Calculated properties

formula, space group, case, functional, remark, result
C2H4 precursor or reactant on an unpassivated β-Si3N4(0001) surface, -, associative (non-dissociative) adsorption at 0.67 nm⁻², r2SCAN+rVV10, "not checked against measurements; the surface is metastable, as it has a lower form", adsorption energy (negative if bound) -2.73 eV
clean platinum (111) surface, -, "ordered monolayer of the thiol C11H24OS (R-SH → RS* + ½ H2, R = 11-hydroxyundecyl)", BEEF-vdW on rev-vdW-DF2 geometries, "not checked against measurements; a small difference, which magnifies errors", "reaction energy per added molecule (on going from 3.75 to 4.28 per nm², negative if favourable) -1.5 eV; reaction energy per added molecule (on going from 4.28 to 5.00 per nm², negative if favourable) 0.0 eV"
InF3(01-12), -, "ligand transfer F* + Ga(CH3)3 → CH3* + GaF(CH3)2, which hands CH3 to a top In atom (originally bonded to 6 F), 1.17 nm² cell", RPBE//r2SCAN+rVV10, not checked against measurements, energy of the most strongly bound state found (relative to the separated reactants) -1.14 eV; reaction energy (from the most strongly bound state found to the separated products) 1.20 eV
in-layer W interstitial in free-standing WSi2N4 monolayer, -, -, r2SCAN+rVV10, the same atoms are lower as another defect; not checked against measurements, formation energy when neutral (from bcc W) 10.46 eV
RP Ca5Zr4O13, -, "Cmc2_1 (No. 36) without stress, ideal Ruddlesden-Popper axes a ≤ b, one domain, 0 K, cell clamped", LDA, not checked against measurements, static permittivity along a 26.4; static permittivity along b 26.4; static permittivity along c 29.3
Pca21 Hf0.5Zr0.5O2 with N replacing 1.56% of the anions and F replacing 1.56% of the anions, -, "zero pressure, single Hf16Zr16O62NF SQS realization, uniform (no nucleation or domain walls) switching through the tetragonal phase", LDA, not checked against measurements, "switching barrier 57.0 meV per formula unit; energy of the reversed state relative to the start, with the dopants left in place 2.3 meV per formula unit; spontaneous polarization (half the charge switched along c) 54.9 μC/cm²"
"ZrO2(001) (monoclinic, hydroxylated, 7.5 bridging OH/nm²)", -, "those unreacted O-H bonds that were held in place (4 per cell) around the step O-H* + SiMe3(NMe2) → O-SiMe3* + HNMe2, 1.1 nm² per periodic cell", finite-field PBEsol, not checked against measurements; each bond is taken as a local mode, "summed infrared intensity of their stretches (before the step, field normal to the surface) 30 km/mol"
alpha-quartz germanium oxide, -, "fluorine–vacancy complex (F_O–V_Ge), charge 0, spin 1/2, about C1 symmetry, nucleus: O with 1 O at 1.45 Å and 1 Ge at 1.81 Å, part of the defect, 2.86 Å from the atom with the most spin", HSE, -, principal ¹⁷O hyperfine value (smallest in size) -3.96 MHz; principal ¹⁷O hyperfine value (middle in size) -4.01 MHz; principal ¹⁷O hyperfine value (largest in size) -12.1 MHz; core-polarization part of the isotropic ¹⁷O hyperfine coupling 1.97 MHz
cleavage of one H atom from adsorbed CH3CH2CH2 to form CH3CHCH2* and H* on the Sc/Si termination of ScSi(010) (axes chosen so that c < a < b), -, -, r2SCAN+rVV10//rev-vdW-DF2, the same calculation in rev-vdW-DF2 missed its lab check, activation barrier from the adsorbed reactant 0.87 eV
"amorphous mixed oxide of indium, gallium and zinc in the atomic proportions 10:1:1", -, "O atom (bonded to 2 In and 1 Zn; 1.42 Å from the defect) at interstitial H (charge +1; as a hydroxyl; nearest metals In at 2.5 Å, In at 2.6 Å, In at 2.6 Å, In at 2.7 Å and In at 3.2 Å)", LAK on r2SCAN geometries, such values missed their lab check; a learned potential made the glass, quadrupole coupling C_Q of ¹⁷O 5.10 MHz
"Ru/o-HfO2/Ru stack in short circuit ((111)-oriented Pca2_1 film, (0001)-oriented metal)", -, "single-domain film of 10 cation planes, atomically sharp contacts to hcp ruthenium strained to match it, polarization with respect to the cubic fluorite phase", r2SCAN+rVV10, not checked against measurements, out-of-plane electric field in the film (negative if it opposes the polarization) 1.1 MV/cm
β-Ga2O3, C2/m, "Si on Ga's site next to Ti on Ga's site, charge +1, spin 1/2, on the Ga site with 4 O at a mean 1.84 Å and the Ga site with 6 O at a mean 2.00 Å, about Cs symmetry, nucleus: Ti with 6 O at 1.96 to 2.14 Å, part of the defect and with the most spin", PBEsol on HSE06 geometries, not checked against measurements, quadrupole coupling eQVzz/h of ⁴⁷Ti 26.8 MHz